detailed balance with unit sticking on optB88-vdW//rev-vdW-DF2 run on MoO2 adsorbed on the Mo(110) surface (remark: the same calculation in rev-vdW-DF2 missed its lab check on binding energies; some starts fell apart, so it may be short-lived) finished: log10(k_d/s⁻¹) for desorption at 200 °C = -47.6, log10(k_d/s⁻¹) for desorption at 300 °C = -36.1, log10(k_d/s⁻¹) for desorption at 400 °C = -28.0
detailed balance with unit sticking on RPBE//rev-vdW-DF2 run on NHNH adsorbed on the Ru(10-15) surface (remark: the same calculation in rev-vdW-DF2 missed its lab check on binding energies) finished: log10(k_d/s⁻¹) for desorption at 200 °C = -3.6, log10(k_d/s⁻¹) for desorption at 300 °C = 0.1, log10(k_d/s⁻¹) for desorption at 400 °C = 2.7
detailed balance with unit sticking on optB88-vdW//rev-vdW-DF2 run on HN(CH3)2 adsorbed on Si/Ti-terminated C54-TiSi2(131) (axes a < b < c) (remark: the same calculation in rev-vdW-DF2 missed its lab check on binding energies) finished: log10(k_d/s⁻¹) for desorption at 200 °C = -1.0, log10(k_d/s⁻¹) for desorption at 300 °C = 2.0, log10(k_d/s⁻¹) for desorption at 400 °C = 4.1